First-principles data

1. Ga2Li3Ag3 [P-6m2]: MACE-MPA-0 (machine-learned potential) softest optical mode frequency at q = 0 (negative if unstable) 36.48 1/cm
2. LiNaSiH6 [F-43m], +0.5% [111] uniaxial strain: PBEsol+D3(BJ) softest optical mode frequency at q = 0 (negative if unstable) -200.5 1/cm
3. PdCo [P-6m2], uniaxial ε_[0001] = +1.5%, ε⊥ = 0: PBEsol softest optical mode frequency at q = 0 (negative if unstable) 132.6 1/cm
4. Al8IrCoRh2Ru4 [Cmmm]: SevenNet-l3i5 (machine-learned potential) softest optical mode frequency at q = 0 (negative if unstable) 86.33 1/cm
5. titanium monosilicide (TiSi) [Cmmm], +1.6% [001] uniaxial strain: PET-MAD-S 1.6 (machine-learned potential) softest optical mode frequency at q = 0 (negative if unstable) 160.4 1/cm
6. FeBr2, sheet: PET-OMat-S (machine-learned potential) softest optical mode frequency at q = 0 (negative if unstable) 87.30 1/cm
7. nickel disilicide (NiSi2) [Fm-3m], under biaxial strain of -2% in the (111) plane: SevenNet-l3i5 (machine-learned potential) softest optical mode frequency at q = 0 (negative if unstable) 265.2 1/cm
8. D022 TaAl3 [I4/mmm]: PBEsol softest optical mode frequency at q = 0 (negative if unstable) 162.3 1/cm